Computed values

compound; space group; system; theory; remark; result
the aqueous cleavage of the Ge-O bond of Ge(OH)3-OH by HF with H3O⁺; -; 3 further explicit waters, etchant at 1 mol/L, its parts already together, associative path; ωB97M-V/SMD//B3LYP-D4; this method missed its lab check; "Gibbs free energy barrier at 25 °C (largest rise from the reactants or any preceding minimum) 36.4 kJ mol⁻¹; log10 of the per-bond transition state theory rate in s⁻¹ at 25 °C with 1 M preformed etchant complex 6.4"
Hf0.25Zr0.75O2 in the polar orthorhombic phase (space group Pca2_1, No. 29) with uncompensated V_O on 6.25% of O sites; -; unstressed, one Zr24Hf8O60 SQS, uniform polarization inversion, SA-type oxygen displacement across the cation planes, Pbcm structure on the path; r2SCAN+rVV10; "this method missed its lab check; real films switch at far lower fields"; "intrinsic coercive field from the maximum slope of the switching path, forward 12.1 MV/cm; homogeneous-switching coercive field from the path's steepest slope, backward 11.2 MV/cm"
Si(100)-(2×1), with one Cl on each dimer atom; -; "etch step (*Ge)2SiCl2 + HCl(g) → (*Ge)SiCl3 + *GeH (HCl breaking the Si-Ge back bond; once the site has reacted with 1 Cl2; Ge in place of three of the site's Si neighbours), 1.18 nm² cell"; RPBE//r2SCAN+rVV10; "r2SCAN+rVV10 missed its lab check on barriers; a lower path may exist; includes the strain of a crowded layer"; "E_a from the adsorbed state 2.24 eV; E_TS relative to the separated reactants 2.32 eV; reverse activation energy 1.70 eV; overall activation barrier (maximum energy increase from any state to a subsequent one) 2.32 eV"
short-circuited Rh(001)/Hf0.5Zr0.5O2(001)/Rh(001) capacitor with the film in the ferroelectric Pca2_1 phase; -; 8 cation layers, ordered cation arrangement, fcc rhodium pseudomorphic to the film, single ferroelectric domain, abrupt junctions, P relative to centrosymmetric cubic fluorite; TASK on r2SCAN+rVV10 geometries; "the same calculation in HSE06 missed its lab check; the electrode is strained by up to 6.2%; an electrode reconstructed"; "electron barrier height for polarization directed away from the interface 2.65 eV; E_C − E_F at the interface that the polarisation points towards 3.09 eV; p-type SBH (polarization away from the interface) 2.69 eV; E_F − E_V at the interface that the polarisation points towards 2.25 eV"
3C-SiC; F-43m; Mg on Si's site, in its lowest form at each charge; HSE06 hybrid DFT; not checked against measurements; "ΔE^f (q = -1, E_F = E_v, hydrostatic, ΔV/V_0 = -1.5%) 170 meV; ΔE^f (q = -1, E_F = E_v, hydrostatic, ΔV/V_0 = +1.5%) -169 meV; ΔE_f at -2% biaxial strain in the (001) plane, lowest-energy defect orientation, q = -1, E_F = E_VBM 170 meV; ΔE_f at +2% biaxial strain in the (001) plane, lowest-energy defect orientation, q = -1, E_F = E_VBM -487 meV; formation enthalpy change of the defect in charge state -1 with uniaxial loading along [110] to -1% strain, preferred orientation, Fermi energy at the valence-band edge -18 meV; formation enthalpy change of the defect in charge state -1 with uniaxial loading along [110] to +1% strain, preferred orientation, Fermi energy at the valence-band edge -142 meV"
Si40O40N18C10H14 model of amorphous SiOCN with 11 at.% hydrogen; -; one CO2 molecule, at one cell's bottleneck, in a ring of 8 Si, 1 C, 2 N and 5 O atoms, centred 2.17 Å from the nearest atom of the undisturbed glass, closest contact C to H 2.35 Å; r2SCAN on r2SCAN+rVV10 geometries; "not checked against measurements; the glass is a bond-switching model; for the intact gas, which may also react with the glass"; "gas permeation barrier, taken as the maximum insertion energy along the easiest path through the glass with respect to the free gas 0.29 eV; migration barrier from the lowest-energy site to the highest saddle point on the most favorable path through the glass 0.45 eV"
Al at the Σ9 (221)[1-10] symmetric tilt grain boundary in fcc Cu; -; solute in place of Cu, solute density per area 1.3 nm⁻²; r2SCAN + Landauer transport; "this method missed its lab check on pure metals' clean boundaries; the solute hardly binds there; the solute's site lies off the boundary plane; may not be converged"; "solute-induced increase in specific grain boundary resistance 0.005 fΩ m²; resistance-area product 0.255 fΩ m²; electron reflection coefficient R (mean) 22.5 %; G/A (Landauer) 0.8833 ×10¹⁵ S/m²"
isolated neutral C–Ti diatomic system; -; lowest electronic state found, relative to the separated-atom limit; scalar-relativistic MP2; not checked against measurements; interaction energy at a separation of 1.4 Å -3.508 eV
SiO2(101) surface (α-cristobalite) bearing 4.9 OH/nm² as single silanols; -; "reaction O-H* + Ru(EtCp)(dmpd) → O-Ru(EtCp)* + Hdmpd (first ligand exchange; dmpd = 2,4-dimethylpentadienyl), 1.63 nm² supercell"; HSE06-D3(BJ)//r2SCAN+rVV10; not checked against measurements; "reactant adsorption energy (negative if bound) -1.08 eV; ΔE_rxn from the separated reactants to the separated products 1.37 eV; energy change from the separated reactants to the separated products, at the energetically preferred site found 0.96 eV; pre-desorption reaction energy, from separated reactants to adsorbed products -0.45 eV; energy cost of desorbing the gaseous product from the surface 1.82 eV"
CH2CHOH/Ni(111); -; -; r2SCAN+rVV10//rev-vdW-DF2; the same calculation in rev-vdW-DF2 missed its lab check on binding energies; "adsorption free energy in the harmonic approximation at 200 °C and 10 Pa 0.01 eV; adsorption free energy in the harmonic approximation at 300 °C and 10 Pa 0.27 eV; adsorption free energy in the harmonic approximation at 400 °C and 10 Pa 0.53 eV"
MoF6* on Si-terminated t-MoSi2(112); -; -; detailed balance with unit sticking on optB88-vdW//rev-vdW-DF2; the same calculation in rev-vdW-DF2 missed its lab check on binding energies; "log10 of the thermal desorption rate constant k_des in s⁻¹ at 200 °C -13.1; log10 of the thermal desorption rate constant k_des in s⁻¹ at 300 °C -8.3; log10 of the thermal desorption rate constant k_des in s⁻¹ at 400 °C -4.9"
short-circuited metal-insulator-metal stack (metal: Pt(111), insulator: wurtzite Al0.67Sc0.33N(0001)); -; 8 cation planes thick, ordered alloy with zigzag chains of the rarer cation, fcc Pt strained to fit the film, abrupt single-domain model, with 2/3 N added for each outermost cation at its top interface, polarized toward the top interface; spin-polarized r2SCAN+rVV10 on geometries relaxed without spin; the same calculation in HSE06 missed its lab check; "electron barrier height for polarization directed away from the interface 1.81 eV; E_C − E_F at the interface that the polarisation points towards 2.22 eV; p-type SBH (polarization away from the interface) 1.48 eV; E_F − E_V at the interface that the polarisation points towards 1.08 eV"